Relaxed structures from a DFT study of these cases:
- N on O's site with added H near the interface of amorphous Al2O3 on amorphous In3GaZn2O8
- N on O's site near the interface of amorphous Al2O3 on amorphous In3GaZn2O8

They can include metastable forms and reference structures, such as a clean host or a free molecule. Learned potentials proposed many of the starting structures, and made any amorphous part.

A periodic cell (Al52Ga10HIn30NO157Zn20, charge +6), relaxed in r2SCAN:
271
Lattice="11 0 0 0 11 0 0 0 26.1985" pbc="T T T"
O 0.397 10.044 0.235
O 7.592 9.44 0.296
In 8.311 3.47 0.44
In 2.599 3.718 0.627
O 5.603 7.122 0.678
Zn 6.981 0.209 0.803
Zn 3.645 0.303 0.783
O 9.299 5.117 1.076
Ga 5.781 5.223 1.059
In 3.54 7.418 1.12
In 9.47 9.123 1.077
O 6.036 3.168 1.194
O 1.401 7.704 1.21
O 3.895 5.187 1.438
In 0.145 6.018 1.381
Zn 0.124 2.41 1.614
O 9.264 2.209 1.784
O 3.324 9.64 1.763
O 3.341 2.009 1.932
Zn 1.386 9.702 1.961
O 1.115 3.955 2.297
O 9.512 7.476 2.384
O 5.9 0.064 2.456
O 0.909 0.769 2.615
O 8.912 10.519 2.611
Zn 8.502 5.756 2.703
In 5.357 2.071 2.778
O 6.591 5.567 2.776
O 4.093 7.203 3.232
Zn 4.092 5.114 3.394
Ga 10.371 0.117 3.541
Ga 2.39 1.523 3.471
In 4.365 9.496 3.545
Zn 8.956 2.724 3.571
O 0.248 9.418 3.617
O 0.613 6.477 3.681
O 7.222 1.95 3.939
O 9.544 4.489 4.117
Ga 10.244 7.724 4.076
In 7.329 10.699 4.101
O 4.673 3.463 4.239
Zn 2.388 7.092 4.241
O 3.662 0.417 4.305
In 0.685 4.406 4.325
In 6.327 6.906 4.441
O 6.173 8.99 4.357
O 10.141 1.5 4.739
O 1.762 2.534 4.907
O 2.629 5.259 4.876
O 8.526 7.11 4.932
O 2.994 8.713 5.17
Zn 1.216 9.442 5.277
In 6.356 2.904 5.556
O 6.809 4.986 5.643
O 8.893 10.201 5.57
O 10.86 8.068 5.905
Zn 4.434 0.502 6.047
In 8.905 5.085 6.023
O 6.536 0.598 6.125
In 3.218 3.735 6.05
O 5.267 7.03 6.275
Zn 1.097 1.453 6.443
In 9.015 1.077 6.469
O 4.632 2.35 6.697
O 8.209 3.036 6.732
O 0.092 4.651 6.714
In 8.803 8.418 6.674
O 1.382 10.589 6.771
In 3.89 8.281 7.035
Zn 0.368 6.543 7.054
Zn 5.757 5.467 7.198
O 9.293 6.519 7.584
O 2.114 2.72 7.658
O 4.33 10.348 7.675
O 10.641 1.521 7.835
O 1.808 7.71 7.838
O 4.078 4.705 7.977
O 7.238 8.901 7.974
Ga 1.006 9.395 8.058
In 6.429 10.853 8.121
O 8.238 0.838 8.594
In 0.345 3.42 8.584
In 3.931 2.584 8.687
In 7.55 2.926 8.704
O 10.229 9.258 8.676
O 6.732 4.913 8.871
Zn 8.464 5.812 9.124
O 4.3 7.903 9.14
O 5.832 1.784 9.161
In 9.946 0.207 9.484
O 9.333 3.961 9.495
In 6.479 8.151 9.718
O 1.791 9.72 9.747
In 4.629 5.458 9.841
Zn 2.246 7.533 9.784
In 3.873 10.127 9.798
O 5.947 10.137 10.228
O 1.633 3.914 10.301
Ga 10.076 8.208 10.3
O 3.142 1.234 10.363
O 0.396 6.963 10.434
O 8.444 7.324 10.398
O 0.158 1.505 10.558
O 4.453 3.551 10.699
O 5.911 6.589 11.023
Zn 1.532 0.162 11.08
Zn 5.597 1.975 11.104
O 3.037 6.285 11.117
O 7.741 2.065 11.313
Ga 2.829 2.874 11.303
H 10.87 1.96 11.368
O 10.111 9.714 11.392
In 8.921 3.861 11.529
In 1.134 5.459 11.677
O 3.733 9.421 11.843
N 8.166 0.959 11.963
Zn 7.647 6.895 12.246
O 10.753 3.846 12.312
In 4.459 7.412 12.291
Zn 5.653 10.275 12.307
O 9.202 1.123 12.536
O 5.356 1.089 12.728
O 7.706 4.971 12.656
O 6.206 8.498 12.786
O 1.594 0.216 12.993
O 2.821 2.995 13.143
Ga 10.013 9.238 13.212
O 8.709 7.967 13.48
In 2.496 9.387 13.535
O 0.631 8.44 13.715
O 0.854 5.622 13.797
Ga 1.845 1.672 14.039
Al 10.849 4.189 14.045
O 3.371 7.467 13.966
O 5.729 3.638 14.159
Ga 6.065 1.744 14.306
Al 7.475 4.235 14.293
O 7.867 2.413 14.452
Zn 3.93 4.103 14.472
O 0.566 2.779 14.734
In 7.068 8.711 14.652
O 9.366 4.608 14.841
Al 0.724 7.048 14.823
O 9.703 10.175 14.842
O 6.567 10.752 14.79
O 7.219 5.679 15.378
In 9.124 1.114 15.48
O 2.995 9.367 15.566
O 1.912 1.013 15.816
O 4.048 5.682 15.847
O 10.196 7.259 15.76
Al 3.617 7.578 15.808
Al 8.939 5.978 15.916
O 5.596 7.692 15.95
O 5.311 1.59 16.088
O 1.892 6.803 16.085
Al 9.833 8.981 16.229
O 2.989 3.417 16.261
Al 5.747 5.867 16.427
Al 6.231 0.123 16.501
Al 1.963 10.405 16.46
Al 1.154 2.565 16.556
O 8.116 8.554 16.559
Al 2.348 5.15 16.656
O 10.39 2.017 16.867
O 7.912 0.378 17.006
O 0.633 4.293 16.991
O 0.361 9.72 16.974
Al 4.558 2.864 17.092
O 5.73 4.196 17.282
O 5.531 9.806 17.393
Al 9.811 3.595 17.505
O 8.911 5.146 17.473
Al 6.604 8.279 17.511
O 3.717 7.839 17.784
O 8.09 2.896 17.929
O 6.657 6.438 17.963
Al 7.289 4.479 18.138
O 2.775 10.558 18.053
O 2.528 5.318 18.397
Al 4.128 9.437 18.373
Al 7.942 1.264 18.53
O 1.467 2.381 18.488
O 4.172 2.057 18.597
Al 0.691 9.616 18.753
Al 2.681 6.983 18.941
Al 2.618 1.121 19.049
Al 1.107 4.408 19.098
O 6.446 0.612 19.2
O 10.357 3.503 19.234
O 1.331 8.066 19.181
O 6.846 8.564 19.265
O 10.096 9.12 19.352
O 9.379 0.895 19.487
Al 10.941 1.8 19.526
O 0.05 5.796 19.463
O 0.906 0.176 19.576
Al 7.228 6.832 19.732
O 7.555 4.771 19.878
Al 9.451 5.074 20.04
Al 10.647 7.46 19.987
Al 5.12 1.559 20.097
O 8.934 6.835 20.087
O 4.511 9.386 20.14
Al 6.375 9.982 20.36
Al 9.455 10.366 20.394
O 3.442 6.782 20.508
O 3.388 0.9 20.61
O 1.903 4.245 20.818
O 5.941 6.388 20.876
O 5.993 2.834 21.021
O 0.574 1.899 21.211
O 7.953 10.225 21.156
Al 4.826 7.741 21.306
Al 6.16 4.642 21.364
O 5.599 0.356 21.453
Al 0.992 0.193 21.614
Al 2.97 5.475 21.596
O 2.087 9.806 21.595
Al 3.822 10.417 21.618
O 9.862 4.636 21.68
O 0.139 7.446 21.684
O 10.434 10.423 21.821
O 6.149 8.786 21.96
Al 1.441 3.092 22.103
O 4.396 4.586 22.189
Al 6.554 1.659 22.382
Al 1.709 8.15 22.427
Al 0.129 5.749 22.583
O 3.651 8.271 22.597
O 8.221 2.251 22.729
Al 7.521 9.542 22.731
O 1.914 6.279 22.758
O 7.217 4.844 22.855
O 2.836 2.458 23.031
Al 8.836 4.048 23.012
O 0.677 4.034 23.328
O 4.007 10.901 23.383
O 1.091 0.507 23.458
Al 4.2 3.449 23.547
O 8.948 8.831 23.519
Al 10.396 9.912 23.494
O 7.037 0.058 23.631
O 5.632 2.408 23.73
Al 2.723 0.928 23.941
O 9.865 5.835 23.851
O 0.763 8.814 23.899
O 5.013 6.381 24.113
Al 4.165 7.862 24.232
Al 8.6 1.48 24.309
Al 6.57 5.721 24.274
Al 5.435 10.76 24.425
Al 9.254 7.317 24.488
O 9.873 0.27 24.603
O 9.374 3.317 24.635
O 5.419 9.043 24.845
O 7.568 7.053 24.919
Al 0.098 3.839 24.964
O 4.046 3.378 25.332
Al 0.575 0.589 25.36
O 2.837 8.005 25.367
O 2.382 0.619 25.602
Al 5.729 2.581 25.618
O 6.618 4.546 25.604
O 7.508 1.748 25.704
Al 1.058 8.386 25.653
O 10.307 7.73 25.841
O 5.226 0.747 25.886
O 0.493 2.319 25.872
Al 6.572 8.169 25.88
O 1.054 4.937 25.969

A periodic cell (Al52Ga10HIn30NO157Zn20, charge +5, net moment 1 μB), relaxed in r2SCAN:
271
Lattice="11 0 0 0 11 0 0 0 26.1985" pbc="T T T"
O 0.397 10.071 0.228
O 7.576 9.469 0.282
In 8.286 3.523 0.42
In 2.575 3.731 0.613
O 5.574 7.133 0.63
Zn 6.994 0.24 0.845
Zn 3.649 0.338 0.81
Ga 5.751 5.241 1.041
O 9.289 5.168 1.044
In 3.524 7.451 1.12
In 9.457 9.163 1.063
O 6.014 3.198 1.176
O 1.391 7.731 1.206
O 3.867 5.208 1.417
In 0.144 6.04 1.404
Zn 0.083 2.484 1.619
O 9.224 2.267 1.767
O 3.3 9.666 1.757
O 3.303 2.053 1.937
Zn 1.366 9.743 1.97
O 1.078 4.022 2.306
O 5.84 0.135 2.449
O 9.493 7.524 2.363
O 0.853 0.831 2.576
O 8.848 10.579 2.561
O 6.577 5.595 2.726
Zn 8.486 5.807 2.683
In 5.326 2.14 2.781
O 4.035 7.23 3.219
Zn 4.003 5.139 3.377
Ga 10.308 0.176 3.499
Ga 2.322 1.571 3.47
Zn 8.883 2.802 3.546
O 0.211 9.491 3.606
In 4.294 9.513 3.573
O 0.566 6.53 3.684
O 7.18 2.009 3.953
O 9.489 4.553 4.094
Ga 10.203 7.784 4.061
In 7.245 10.744 4.097
O 4.626 3.509 4.229
O 3.508 0.396 4.303
Zn 2.336 7.139 4.257
O 6.145 8.983 4.251
In 0.626 4.453 4.355
In 6.265 6.908 4.398
O 10.106 1.584 4.671
O 1.717 2.585 4.914
O 2.582 5.301 4.851
O 8.469 7.156 4.886
O 2.921 8.748 5.191
Zn 1.157 9.524 5.306
O 8.837 10.291 5.512
In 6.274 2.905 5.59
O 6.752 5.011 5.596
O 10.779 8.169 5.879
Zn 4.281 0.486 6.05
O 6.319 0.535 6.005
In 8.834 5.139 6.008
In 3.189 3.813 6.058
O 5.15 7.022 6.189
In 9.032 1.179 6.407
Zn 1.096 1.538 6.502
O 0.047 4.764 6.63
In 8.709 8.492 6.6
O 4.517 2.337 6.656
O 8.131 3.091 6.732
O 1.269 10.665 6.819
Zn 0.284 6.655 7.039
In 3.824 8.264 7.064
Zn 5.75 5.534 7.181
O 9.242 6.623 7.533
O 2.065 2.844 7.655
O 4.196 10.316 7.714
O 10.584 1.704 7.842
O 1.728 7.784 7.849
O 4.087 4.697 7.943
O 7.124 8.894 7.88
In 6.319 10.857 8.039
Ga 0.972 9.486 8.146
O 8.152 0.814 8.329
In 0.336 3.601 8.556
In 3.897 2.601 8.683
In 7.519 2.957 8.745
O 6.743 5.001 8.824
O 10.216 9.435 8.828
O 5.757 1.74 9.066
Zn 8.486 5.904 9.113
O 4.314 7.676 9.083
In 9.791 0.463 9.44
O 9.461 4.182 9.433
In 6.425 8.123 9.649
In 4.612 5.481 9.818
Zn 2.256 7.551 9.802
O 1.815 9.655 9.825
In 3.803 10.339 9.891
O 5.878 10.087 10.167
O 3.075 1.281 10.276
O 1.637 3.893 10.344
Ga 10.113 8.251 10.342
O 0.379 6.929 10.409
O 8.443 7.437 10.396
O 0.137 1.388 10.698
O 4.471 3.568 10.698
O 7.747 2.381 10.792
O 5.948 6.571 11.03
Zn 5.815 2.126 11.081
O 3.025 6.301 11.155
Ga 2.86 2.82 11.303
Zn 1.088 10.772 11.292
N 8.308 0.385 11.428
H 10.913 2.048 11.382
In 8.905 3.897 11.448
O 10.418 9.576 11.613
In 1.123 5.433 11.675
O 3.775 9.405 11.869
Zn 7.666 6.913 12.226
Zn 5.695 10.263 12.231
O 10.715 3.75 12.327
In 4.506 7.398 12.28
O 8.699 0.5 12.508
O 5.508 1.091 12.643
O 7.837 5.023 12.729
O 6.263 8.504 12.787
O 1.66 0.137 13.083
O 2.89 2.933 13.159
Ga 10.114 9.089 13.363
O 8.751 7.889 13.551
In 2.598 9.335 13.599
O 0.832 5.572 13.804
O 0.744 8.382 13.879
Al 10.85 4.118 14.043
O 3.486 7.432 14.001
Ga 1.904 1.631 14.062
O 5.818 3.596 14.163
Ga 6.163 1.694 14.256
Al 7.557 4.203 14.302
O 7.97 2.361 14.399
Zn 4.01 4.038 14.458
In 7.106 8.683 14.663
O 0.623 2.741 14.753
O 6.609 10.722 14.796
Al 0.764 6.953 14.9
O 9.748 10.119 14.915
O 9.429 4.525 14.961
O 7.275 5.616 15.431
In 9.169 1.073 15.497
O 3.07 9.319 15.633
O 10.243 7.207 15.839
Al 3.687 7.527 15.834
O 1.963 0.973 15.854
O 4.114 5.623 15.864
Al 8.977 5.936 15.975
O 5.651 7.648 15.975
O 5.369 1.568 16.067
O 1.967 6.732 16.119
O 3.041 3.368 16.275
Al 9.873 8.935 16.303
Al 6.263 0.096 16.497
Al 5.8 5.817 16.452
Al 2 10.358 16.48
Al 1.199 2.527 16.572
O 8.15 8.516 16.593
Al 2.433 5.089 16.681
O 10.435 1.98 16.888
O 7.942 0.347 17.016
O 0.69 4.256 17.028
O 0.409 9.679 17.012
Al 4.609 2.811 17.094
O 5.764 4.151 17.324
O 5.562 9.783 17.401
Al 9.85 3.568 17.498
O 8.956 5.127 17.547
Al 6.632 8.246 17.524
O 3.779 7.79 17.814
O 8.127 2.864 17.923
O 6.69 6.4 17.989
O 2.784 10.5 18.095
Al 7.324 4.441 18.166
O 2.587 5.274 18.425
Al 4.164 9.4 18.384
Al 7.969 1.236 18.535
O 1.504 2.354 18.512
O 4.204 1.994 18.593
Al 0.76 9.593 18.786
Al 2.727 6.944 18.959
Al 2.644 1.085 19.067
Al 1.14 4.377 19.092
O 6.477 0.586 19.216
O 10.384 3.478 19.239
O 1.376 8.029 19.199
O 6.872 8.538 19.277
O 10.145 9.098 19.363
O 9.405 0.869 19.492
Al 10.964 1.779 19.529
O 0.09 5.771 19.468
O 0.928 0.163 19.599
Al 7.256 6.808 19.743
O 7.58 4.73 19.905
Al 9.484 5.048 20.025
Al 10.681 7.432 19.985
Al 5.139 1.519 20.106
O 8.965 6.809 20.074
O 4.539 9.36 20.152
Al 6.397 9.956 20.372
Al 9.481 10.339 20.397
O 3.477 6.761 20.535
O 3.41 0.867 20.628
O 1.919 4.234 20.831
O 5.969 6.364 20.882
O 6.001 2.807 21.024
O 0.577 1.892 21.224
O 7.977 10.205 21.16
Al 4.86 7.714 21.335
Al 6.178 4.616 21.361
O 5.621 0.324 21.466
Al 1.001 0.19 21.62
Al 2.987 5.458 21.612
O 2.08 9.794 21.591
Al 3.828 10.367 21.642
O 9.876 4.635 21.683
O 0.152 7.433 21.686
O 10.444 10.422 21.831
O 6.186 8.76 21.974
Al 1.442 3.088 22.11
O 4.41 4.56 22.189
Al 6.563 1.636 22.387
Al 1.712 8.149 22.431
Al 0.144 5.75 22.589
O 3.669 8.321 22.587
O 8.228 2.242 22.725
Al 7.542 9.543 22.743
O 1.938 6.286 22.765
O 7.228 4.835 22.852
O 2.832 2.442 23.03
Al 8.835 4.029 22.992
O 0.693 4.043 23.333
O 4.01 10.902 23.395
O 1.09 0.488 23.473
Al 4.203 3.425 23.54
O 8.972 8.85 23.532
Al 10.42 9.939 23.513
O 7.05 0.063 23.637
O 5.633 2.389 23.729
O 9.899 5.849 23.868
O 0.771 8.813 23.899
Al 2.722 0.921 23.952
O 5.031 6.426 24.026
Al 6.572 5.743 24.25
Al 4.171 7.892 24.228
Al 8.597 1.493 24.321
Al 5.443 10.781 24.437
Al 9.267 7.33 24.492
O 9.877 0.297 24.618
O 9.368 3.334 24.623
O 5.422 9.063 24.84
O 7.572 7.071 24.904
Al 0.082 3.888 24.964
O 4.04 3.389 25.319
Al 0.575 0.627 25.386
O 2.838 8.02 25.357
O 2.381 0.66 25.619
Al 5.719 2.585 25.617
O 6.596 4.573 25.58
O 7.5 1.773 25.704
Al 1.057 8.402 25.658
O 10.303 7.765 25.843
O 5.221 0.764 25.892
O 0.488 2.364 25.875
Al 6.573 8.187 25.872
O 1.049 4.976 25.966

A periodic cell (Al52Ga10HIn30NO157Zn20, charge +6), relaxed in r2SCAN:
271
Lattice="11 0 0 0 11 0 0 0 26.1985" pbc="T T T"
O 0.409 10.118 0.218
O 7.573 9.471 0.278
In 8.296 3.538 0.374
In 2.558 3.758 0.558
O 5.585 7.126 0.597
Zn 6.974 0.235 0.845
Zn 3.624 0.379 0.802
Ga 5.747 5.242 1.03
O 9.302 5.186 1.021
In 9.463 9.209 1.049
In 3.546 7.476 1.114
O 6.012 3.219 1.164
O 1.417 7.775 1.216
O 3.86 5.228 1.399
In 0.148 6.094 1.388
Zn 0.079 2.567 1.569
O 9.228 2.301 1.748
O 3.309 9.699 1.746
O 3.3 2.102 1.925
Zn 1.375 9.779 1.958
O 1.09 4.066 2.306
O 9.477 7.562 2.359
O 5.818 0.153 2.459
O 0.852 0.895 2.523
O 8.829 10.625 2.527
Zn 8.469 5.849 2.637
O 6.57 5.615 2.725
In 5.316 2.17 2.763
O 4.057 7.256 3.225
Zn 3.967 5.145 3.346
Ga 10.307 0.244 3.417
Ga 2.294 1.641 3.445
Zn 8.877 2.867 3.51
O 0.199 9.553 3.585
In 4.295 9.575 3.562
O 0.567 6.584 3.684
O 7.185 2.056 3.914
Ga 10.198 7.836 4.04
O 9.488 4.604 4.085
In 7.24 10.778 4.075
O 4.615 3.533 4.224
Zn 2.342 7.184 4.237
O 3.445 0.437 4.288
In 0.623 4.503 4.333
O 6.127 9.016 4.284
In 6.207 6.935 4.387
O 10.127 1.634 4.615
O 1.714 2.635 4.927
O 2.581 5.346 4.851
O 8.444 7.182 4.887
O 2.893 8.801 5.177
Zn 1.131 9.587 5.295
O 8.807 10.332 5.491
In 6.289 2.946 5.551
O 6.721 5.058 5.617
O 6.259 0.586 5.923
O 10.745 8.232 5.858
Zn 4.25 0.581 6
In 3.199 3.86 6.05
In 8.815 5.217 5.98
O 5.108 7.059 6.223
In 9.115 1.222 6.353
Zn 1.127 1.583 6.517
O 0.054 4.85 6.613
In 8.668 8.53 6.557
O 4.536 2.416 6.673
O 8.171 3.136 6.675
O 1.208 10.715 6.826
Zn 0.283 6.743 7.003
In 3.794 8.345 7.045
Zn 5.709 5.561 7.192
O 9.246 6.689 7.571
O 2.082 2.893 7.675
O 4.189 10.409 7.667
O 10.59 1.794 7.883
O 1.692 7.864 7.872
O 7.09 8.892 7.861
In 6.32 10.866 7.922
O 4.061 4.753 8.015
O 8.157 0.781 8.167
Ga 0.958 9.585 8.201
In 0.332 3.72 8.472
In 3.906 2.597 8.696
In 7.544 2.961 8.663
O 6.74 4.968 8.82
O 10.215 9.544 8.926
O 5.79 1.736 9.005
Zn 8.468 5.868 9.105
O 4.256 7.982 9.151
In 9.657 0.667 9.492
O 9.498 4.211 9.453
In 6.449 8.187 9.673
Zn 2.287 7.574 9.799
In 3.905 10.184 9.838
In 4.696 5.386 9.884
O 1.826 9.728 9.856
Ga 10.087 8.161 10.157
O 5.99 10.169 10.209
O 3.104 1.218 10.353
O 1.63 3.738 10.444
O 8.432 7.417 10.399
O 0.441 7.027 10.512
O 8.013 2.096 10.58
O 4.595 3.466 10.701
H 0.355 2.257 10.824
O 10.975 1.357 10.935
Zn 6.023 1.861 10.964
O 5.94 6.603 10.993
Zn 1.531 0.195 11.119
O 3.059 6.244 11.115
Ga 3.012 2.815 11.383
In 8.948 3.663 11.456
N 9.073 10.461 11.511
In 1.154 5.411 11.703
O 10.021 9.514 11.756
O 3.804 9.406 11.888
Zn 7.66 6.775 12.22
O 10.708 3.955 12.343
In 4.492 7.391 12.287
Zn 5.702 10.234 12.316
O 8.447 10.793 12.453
O 5.559 1.087 12.615
O 7.777 4.862 12.614
O 6.278 8.45 12.782
O 1.65 0.139 13.046
O 2.929 2.896 13.218
Ga 10.01 8.903 13.623
In 2.558 9.337 13.577
O 8.677 7.687 13.653
O 0.716 8.311 13.796
O 0.951 5.54 13.888
O 3.451 7.433 13.999
Ga 1.869 1.613 14.072
Al 10.866 4.155 14.071
O 5.827 3.567 14.198
Ga 6.171 1.683 14.25
O 8 2.309 14.335
Al 7.562 4.183 14.269
Zn 4.017 4.018 14.503
O 0.577 2.718 14.739
In 7.038 8.606 14.698
O 6.563 10.654 14.786
O 9.397 4.568 14.903
Al 0.8 6.944 14.932
O 9.723 10.054 15.038
O 7.236 5.617 15.383
In 9.174 1.067 15.516
O 3.03 9.313 15.615
O 10.26 7.226 15.849
Al 3.668 7.526 15.848
O 1.927 0.957 15.859
O 4.09 5.604 15.856
Al 8.94 5.971 15.936
O 5.611 7.621 15.988
O 5.366 1.539 16.056
O 1.972 6.753 16.176
O 3.026 3.345 16.292
Al 5.78 5.778 16.444
Al 6.247 0.06 16.487
Al 9.85 8.908 16.466
Al 1.988 10.349 16.5
Al 1.187 2.522 16.579
O 8.126 8.425 16.629
Al 2.419 5.078 16.69
O 10.426 1.981 16.901
O 7.927 0.321 17.008
O 0.676 4.253 17.012
Al 4.601 2.778 17.095
O 0.417 9.662 17.058
O 5.756 4.12 17.31
O 5.551 9.757 17.407
Al 9.838 3.574 17.509
O 8.928 5.119 17.494
Al 6.592 8.205 17.552
O 3.779 7.787 17.826
O 8.119 2.847 17.919
O 6.658 6.364 17.992
O 2.774 10.483 18.112
Al 7.316 4.426 18.157
O 2.58 5.262 18.432
Al 4.161 9.393 18.41
Al 7.953 1.217 18.533
O 1.492 2.355 18.523
O 4.194 1.963 18.592
Al 0.792 9.582 18.824
Al 2.737 6.929 18.973
Al 2.631 1.078 19.081
Al 1.141 4.365 19.113
O 6.47 0.557 19.222
O 1.382 8.008 19.233
O 10.366 3.476 19.252
O 6.86 8.506 19.29
O 10.148 9.084 19.348
O 9.395 0.851 19.484
Al 10.947 1.774 19.535
O 0.084 5.753 19.487
O 0.923 0.166 19.61
Al 7.253 6.778 19.748
O 7.587 4.71 19.898
Al 10.68 7.417 19.999
Al 5.127 1.482 20.106
Al 9.479 5.039 20.058
O 8.962 6.799 20.073
O 4.542 9.342 20.166
Al 6.394 9.923 20.391
Al 9.477 10.324 20.396
O 3.499 6.744 20.541
O 3.406 0.839 20.635
O 1.925 4.223 20.831
O 5.976 6.335 20.889
O 5.99 2.779 21.014
O 0.558 1.894 21.231
O 7.978 10.184 21.165
Al 6.158 4.589 21.355
Al 4.877 7.684 21.363
O 5.613 0.292 21.477
Al 0.992 0.19 21.619
Al 2.994 5.446 21.614
O 2.056 9.783 21.583
O 9.842 4.657 21.735
O 0.137 7.418 21.703
Al 3.813 10.323 21.662
O 10.439 10.414 21.829
O 6.207 8.732 21.984
Al 1.448 3.077 22.111
O 4.411 4.537 22.186
Al 6.54 1.601 22.369
Al 1.706 8.147 22.434
Al 0.173 5.748 22.61
O 3.678 8.358 22.576
O 8.217 2.166 22.682
O 7.22 4.791 22.837
O 1.966 6.303 22.757
Al 7.563 9.517 22.755
Al 8.774 3.9 22.926
O 2.836 2.415 23.012
O 0.731 4.059 23.317
O 3.999 10.891 23.415
O 1.074 0.474 23.476
Al 4.204 3.396 23.525
O 9.003 8.843 23.549
Al 10.445 9.954 23.523
O 7.066 0.048 23.652
O 5.635 2.36 23.721
O 5.07 6.465 23.947
O 0.782 8.809 23.905
Al 2.707 0.913 23.952
O 10.087 5.86 24.016
Al 6.588 5.741 24.223
Al 4.186 7.91 24.215
Al 8.544 1.431 24.307
Al 5.443 10.784 24.443
Al 9.323 7.329 24.522
O 9.867 0.303 24.624
O 9.326 3.353 24.57
O 5.445 9.065 24.831
Al 0.01 4.056 24.917
O 7.611 7.054 24.887
O 4.049 3.403 25.299
Al 0.547 0.706 25.388
O 2.861 8.041 25.354
O 2.355 0.75 25.627
Al 5.718 2.593 25.611
O 6.589 4.577 25.559
O 7.489 1.774 25.703
Al 1.08 8.436 25.663
O 0.446 2.465 25.83
Al 6.598 8.176 25.848
O 5.214 0.77 25.898
O 10.324 7.803 25.885
O 1.063 5.041 25.965
